Calculated properties

| compound | space group | case | method | result |
|---|---|---|---|---|
| triclinic Mg11Zn(NO3)2(OH)14F8 | P1 | - | r²SCAN+rVV10 | atomic volume 9.7 Å³ per atom |
| CuAu2Zn3 | P4/mmm | - | r2SCAN | ΔHf -0.18 eV per atom |
| hexagonal ZnS | - | (10-10) facet | r2SCAN | E_surf 0.50 J/m^2 |
| Ca2Zr3C2O3 | R-3m | - | r2SCAN | atomic volume 13.2 Å³ per atom |
| monoclinic Ba4HgSi | P21/m | - | anisotropic Eliashberg theory in PBEsol | superconducting transition temperature from anisotropic Eliashberg theory 1.8 K |
| rhombohedral La2Ti4O11 | R-3c | - | HSE06 | theoretical minimum direct band gap 3.77 eV; bandgap calculated with spin–orbit coupling (SOC) 3.71 eV |
| HfSnO4 | P2/c | temperature: 300 | r2SCAN | LTC in the direction of easiest heat flow at 300 K from the phonon Boltzmann equation at the r2SCAN level 18.73 W/m-K; direction-averaged phonon thermal conductivity of the isotopically pure crystal at 300 K from the Boltzmann transport equation with r2SCAN 16.07 W/m-K; relative weight of four-phonon processes in the scattering of heat-conducting phonons at 300 K (r2SCAN Boltzmann transport) 2.7 %; MFP below which phonons contribute 50% of κ_lat at 300 K (r²SCAN, BTE) 77.2 nm; BTE-calculated LTC along the a axis at 300 K using r2SCAN 16.69 W/m-K; lattice thermal cond. κ_latt ∥ b (T = 300 K, r2SCAN, Boltzmann eq.) 12.52 W/m-K |
| orthorhombic PrNi2AlSi2 | Cmmm | - | PBEsol | bulk modulus B0 140 GPa |